DFT results

Task: estimate the r2SCAN+rVV10 result for a surface Ir atom (bonded to 9 Ir, and to Cl of the adsorbate; 0.1 Å above the adsorbate-free surface's top heavy atom; one of 3 alike) beside intact adsorbed SiHCl3 on clean Ir(111) (at a coverage of 0.98/nm²) (remark: partly dissociated, with a bond stretched by over 18%; at best metastable, as a reacted form is lower).
Answer: smallest bonded Ir–Ir distance 2.68 Å, longest Ir-Ir bond distance 2.79 Å and d(Ir–Cl_ads) 2.42 Å